Computed values

Q: What does rev-vdW-DF2 give for YSeCl (space group Pmmn)?
A: The formation energy per atom is -2.17 eV atom⁻¹.

Q: What does HSEsol give for ScAgNiGa (space group P-6m2)?
A: The theoretical energy gap is 0.00 eV.

Task: estimate the SCAN result for Be3HgS4 (space group No. 215).
Answer: theoretical Eg^dir 2.630 eV

Task: estimate the r2SCAN result for Nb3Ru5Co4 (space group Pmmm).
Answer: near-Fermi-level density of states (DOS, window half-width ≈ 0.4 eV) 0.984 states/eV per atom, VRH shear modulus G 133.2 GPa, Young's modulus (Voigt–Reuss–Hill average) 343.5 GPa, VRH Poisson's ratio 0.290, polycrystalline longitudinal elastic wave velocity vl 6.513 km s⁻¹ and transverse sound velocity vt of the polycrystalline aggregate 3.544 km s⁻¹

Q: What does PBEsol+DMFT give for Co2Ni3Pd3 (space group No. 10)?
A: The theoretical energy gap is 0.00 eV.

Task: estimate the HISS result for NaBiTi2O6 (space group C2/m).
Answer: transverse sound velocity vt of the polycrystalline aggregate 3.054 km s⁻¹ and θD^el 408.9 K

Task: estimate the r2SCAN result for La2Au3Al4Ge (space group P-4m2) (-1% uniaxial strain along [100]).
Answer: near-Fermi-level density of states (DOS, window half-width ≈ 0.2 eV) 0.359 states/eV per atom, strain energy Es 0.583 meV per atom and stress along the uniaxial loading direction (positive for tension) -1.025 GPa

Task: estimate the MACE-MPA-0 (machine-learned potential) result for Cu3InSe2 (space group No. 12).
Answer: min. optical phonon freq. at Γ (imag. as negative) 27.26 1/cm

Q: What does LDA give for S2Se2VZr (space group No. 187)?
A: The magnetic moment is 0.10 μ_B/atom.

Q: What does PBEsol give for ordered Sr0.5Ca0.5Ti2O5 (space group No. 1) ((100) plane strained biaxially by -2%) (remark: doubtful)?
A: The directional harmonic mean hole mass ⟨1/mh*⟩⁻¹ is 2.995 m_e.

Task: estimate the SCAN result for β-tin(II) sulfide (uniaxial strain ∥ [010]: -0.8%).
Answer: median ħω of optical transitions 2.755 eV

Task: estimate the HSE06 result for AgAuNiSn (space group No. 156) (at p = 10 GPa).
Answer: theoretical energy gap 0.00 eV

Q: What does PET-OMat-S (machine-learned potential) give for ordered AlP0.125As0.625Sb0.25 (space group No. 160) ((11-20) plane strained biaxially by -0.5%)?
A: The strain energy Es is 0.549 meV per atom and the ⟨σ∥⟩ (tension positive) is -0.695 GPa.

Task: estimate the PBEsol result for ordered BaN3I0.5Br0.5 (space group No. 6).
Answer: formation energy per atom -0.88 eV atom⁻¹

Q: What does HSE06+D3(BJ) give for C4HN5 (space group No. 14) (at p = 4 GPa)?
A: The theoretical Eg^dir is 4.863 eV.

Task: estimate the LMBJ result for I4MgV (space group No. 12) (parallel spin configuration).
Answer: highest spin magnetic moment among all atomic sites 2.604 μ_B